| formula | symmetry | case | method | remark | result |
|---|---|---|---|---|---|
| SnSiC | Imm2 | - | r²SCAN | - | volume 17.1 Å³ per atom |
| Al2GaInPSb3 | Amm2 | - | LDA | - | energy of formation -0.15 eV per atom |
| CrMo2Ta3 | P4/mmm | - | PET-OMat-S (machine-learned potential) | - | energy of formation -0.11 eV per atom |
| SnPbMg2SeTe3 | Pm | - | GGA-PBEsol | - | mean electron mass 0.19 electron masses |
| Sr2MnSnO6 | I4/m | -2.4% biaxial strain in the (001) plane | PET-OMat-S (machine-learned potential) | - | volume 12.2 Å³ per atom |
| CaPt2SnTi | I-4m2 | with the lattice vectors of CaTiPt2Al | r²SCAN | - | mean distance to the nearest neighbour 2.671 Å; mean distance from the Sn site to its 4 nearest neighbours 2.605 Å |
| AlKS2 | R-3m | - | GGA-PBEsol | - | theoretical smallest direct gap 3.060 eV |
| HgZn3S3Te | R3m | -1.6% uniaxial strain along [1-100] | r²SCAN | doubtful: the cells may differ in a second way, such as a distortion that only some of them made, so their differences needn't come from the stated change; without LO-TO splitting | top optical phonon 328 cm⁻¹ |
| AlCOY | P63mc | - | MACE-MPA-0+D3(BJ) (machine-learned potential) | - | lowest optical phonon at the zone centre (negative if imaginary) 97.02 cm⁻¹ |
| BaSr2ZrAl2O9 | P-3m1 | -0.5% biaxial strain in the (0001) plane | GGA-PBEsol | without LO-TO splitting | top optical phonon 774 cm⁻¹ |
| CGaMo2 MAX phase | P63/mmc | ε_[1-100] = +2%, uniaxial | HSE | - | volume 13.2 Å³ per atom |
| O3ScY | R3c | - | r²SCAN | - | shear modulus (Hill average) 77.59 GPa; Young's modulus (Hill average) 199.9 GPa; elastic constant C11 305.1 GPa; elastic constant C12 146.8 GPa; elastic constant C13 95.42 GPa |
| WTiC2 | P-6 | - | r²SCAN | - | lattice constant a 5.182 Å; lattice constant c 5.782 Å; density 9.473 g/cm³; mean distance to the nearest neighbour 2.116 Å |
| MgTi2Cr | P4/mmm | - | LAK | - | volume 17.2 Å³ per atom |
| Al2AuZr | P4/mmm | with the lattice vectors of ZrAuGa2 | r²SCAN | - | resistivity from phonons at 300 K (in the basal plane) 17.00 μΩ cm; resistivity from phonons at 300 K (along c) 14.20 μΩ cm; electron-phonon coupling constant λ 0.360; electrons' mean free path at 300 K 9.245 nm |
| BaP2Pd2 | P4/mmm | - | GGA-PBEsol | - | resistivity at 300 K 21.7 μΩ cm |
| GeSb2Te4 | R3m | +2.25% shear strain between [1-100] and [0001] | LDA | - | energy relative to the unstrained cell 0.777 meV/atom; shear stress 0.388 GPa |
| α-IrV | - | ε_[010] = +1.2%, uniaxial | AM05 | - | density of states within about 0.2 eV of the Fermi level 0.693 states/eV per atom; mean Fermi velocity 2.598 10⁵ m/s |
| AgF6Sn | P-1 | (001) biaxial strain, ε∥ = +3%, ε⊥ = 0 | r²SCAN | - | mean distance to the nearest neighbour 1.992 Å; shortest distance from Sn to its first shell of neighbours 1.935 Å; longest distance from Sn to its first shell of neighbours 2.004 Å |
| Zr2Ir3In2 | R-3m | - | PET-OMat-S (machine-learned potential) | without LO-TO splitting | top optical phonon 199 cm⁻¹ |
| Pt3Ru2 | R-3m | (0001)-plane biaxial strain: +2.4% | GGA-PBEsol | - | theoretical band gap 0.00 eV |
| O4SnZr | I41/a | - | LDA | doubtful: it includes the strain energy of another functional's geometry | energy of formation -2.85 eV per atom |
| MnO | R3m | with the lattice vectors of CoO | LDA | - | net moment 0.00 μB per atom |
| BrTeY | Pmmn | - | rVV10 | - | bulk modulus 25 GPa |
| AcBr2I | Cmcm | - | r²SCAN | - | volume 34.9 Å³ per atom |
| Cl7RbSc2 | Cmmm | (001)-plane biaxial strain: +1.5% | r²SCAN | - | energy relative to the unstrained cell 3.587 meV/atom; mean in-plane stress, positive in tension 1.401 GPa |
| Al4As3In2P3 | P3m1 | (0001)-plane biaxial strain: -2% | GGA-PBEsol | - | lowest optical phonon at the zone centre (negative if imaginary) 32.79 cm⁻¹ |
| Mg3Ge2CN6 | C2/m | - | r²SCAN | - | density 3.550 g/cm³; mean distance to the nearest neighbour 1.678 Å; lattice constant a 5.642 Å; lattice constant b 10.07 Å; lattice constant c 5.237 Å; β of the conventional cell 98.73 ° |
| Mg5S2SeTe2 | Imm2 | - | r²SCAN | - | volume 27.4 Å³ per atom |
| Al2As3Ga2Sb | Cmm2 | - | GGA-PBEsol | - | hole mass (harmonic mean over directions) 0.122 m_e; shear modulus (Hill average) 37.46 GPa; Young's modulus (Hill average) 94.28 GPa; Poisson's ratio (Hill average) 0.259; Vickers hardness (empirical estimate) 5.656 GPa |
| Rb2CdF4 | I4/mmm | +1.6% biaxial strain in the (001) plane | HSE | - | theoretical smallest direct gap 6.956 eV |
| As3Ga5P2 | R3m | - | r²SCAN | - | lowest optical phonon at the zone centre (negative if imaginary) 49.17 cm⁻¹; mean lattice thermal conductivity at 300 K 33.73 W/(m K); lattice thermal conductivity across the c axis at 300 K 37.12 W/(m K); mean lattice thermal conductivity at 300 K with a single isotope of each element 34.54 W/(m K) |